antipolar orthorhombic (Pbca) HfO2 with Sr on 3.12% of the cation sites and compensating vacancies on 1.56% of the O sites, clamped to the polar phase's (111) plane at -3% biaxial strain, in its own lowest orientation, one quasi-random Hf31SrO63 cell | DFT-LDA (remark: not checked against measurements) | shortest cell edge in the pseudocubic setting: 4.909 angstrom | intermediate pseudocubic lattice parameter: 4.980 angstrom | largest pseudocubic lattice parameter: 5.128 angstrom
monoclinic (P21/c) ZrO2 with La on 3.12% of the cation sites, Y on 3.12% of the cation sites and compensating vacancies on 1.56% of the O sites, stress-free, one quasi-random Zr30LaYO63 cell | GGA-PBEsol (remark: not checked against measurements) | shortest cell edge in the pseudocubic setting: 5.150 angstrom | intermediate pseudocubic lattice parameter: 5.233 angstrom | largest pseudocubic lattice parameter: 5.314 angstrom
P21/c monoclinic HfO2 with cation-site Al (12.5%) and anion-site F (6.25%), stress-free, Hf28Al4O60F4 SQS supercell, one configuration | DFT-LDA (remark: not checked against measurements) | shortest cell edge in the pseudocubic setting: 5.016 angstrom | intermediate pseudocubic lattice parameter: 5.065 angstrom | largest pseudocubic lattice parameter: 5.248 angstrom
Si:Hf0.5Zr0.5O2 in the antipolar Pbca phase, 6.25 cation% Si, in-plane cell vectors of the polar phase's (111) plane scaled by +1% biaxial strain, own orientation of lowest energy, one special quasi-random Hf15Zr15Si2O64 cell | GGA-PBEsol (remark: not checked against measurements) | shortest cell edge in the pseudocubic setting: 5.034 angstrom | intermediate pseudocubic lattice parameter: 5.070 angstrom | largest pseudocubic lattice parameter: 5.231 angstrom
P21/c monoclinic ZrO2 with cation-site Gd (3.12%) and anion-site F (1.56%), stress-free, Zr31GdO63F SQS supercell, one configuration | r2SCAN meta-GGA (remark: not checked against measurements) | shortest cell edge in the pseudocubic setting: 5.169 angstrom | intermediate pseudocubic lattice parameter: 5.233 angstrom | largest pseudocubic lattice parameter: 5.343 angstrom
Pca2₁ HfO2 with 3.12% Ba on cation sites, compensated by vacancies on 1.56% of O sites, in-plane cell vectors of the polar phase's (111) plane scaled by +3% biaxial strain, own orientation of lowest energy, one special quasi-random Hf31BaO63 cell | DFT-LDA (remark: not checked against measurements) | shortest cell edge in the pseudocubic setting: 5.044 angstrom | intermediate pseudocubic lattice parameter: 5.070 angstrom | largest pseudocubic lattice parameter: 5.268 angstrom
monoclinic P21/c HfO2 with 9.38% cation-site Sr doping and 4.69% of O sites vacant for charge compensation, stress-free, Hf29Sr3O61 SQS supercell, one configuration | HSE06 hybrid DFT (remark: not checked against measurements) | shortest cell edge in the pseudocubic setting: 5.181 angstrom | intermediate pseudocubic lattice parameter: 5.192 angstrom | largest pseudocubic lattice parameter: 5.343 angstrom
Ti:HfO2 in the antipolar Pbca phase, 9.38 cation% Ti, stress-free, Hf29Ti3O64 SQS supercell, one configuration | DFT-LDA (remark: not checked against measurements) | shortest cell edge in the pseudocubic setting: 4.919 angstrom | intermediate pseudocubic lattice parameter: 4.979 angstrom | largest pseudocubic lattice parameter: 5.153 angstrom
yttrium- and hydrogen-doped tetragonal Hf0.5Zr0.5O2 (space group P42/nmc) with Y on 3.12% of the cation sites and H on 1.56% of the anion sites, stress-free, Zr16Hf15YO63H SQS supercell, one configuration | GGA-PBEsol (remark: not checked against measurements) | shortest cell edge in the pseudocubic setting: 5.063 angstrom | intermediate pseudocubic lattice parameter: 5.065 angstrom | largest pseudocubic lattice parameter: 5.173 angstrom
P21/c monoclinic phase of HfO2 with Al dopants on 3.12% of cation sites and Ta co-dopants on 3.12%, stress-free, Hf30AlTaO64 SQS supercell, one configuration | GGA-PBEsol (remark: not checked against measurements) | shortest cell edge in the pseudocubic setting: 5.083 angstrom | intermediate pseudocubic lattice parameter: 5.151 angstrom | largest pseudocubic lattice parameter: 5.269 angstrom
tetragonal P42/nmc phase of HfO2 with 25% Zr on cation sites, the dopants filling neighbouring cation planes one after another, planes normal to the polar phase's c axis, fully relaxed Hf24Zr8O64 supercell | DFT-LDA | shortest cell edge in the pseudocubic setting: 5.010 angstrom | intermediate pseudocubic lattice parameter: 5.011 angstrom | largest pseudocubic lattice parameter: 5.104 angstrom
t-phase ZrO2 (space group P42/nmc) with 3.12 cation% La and 3.12 cation% Ta, stress-free, Zr30LaTaO64 SQS supercell, one configuration | r2SCAN meta-GGA (remark: not checked against measurements) | shortest cell edge in the pseudocubic setting: 5.106 angstrom | intermediate pseudocubic lattice parameter: 5.111 angstrom | largest pseudocubic lattice parameter: 5.257 angstrom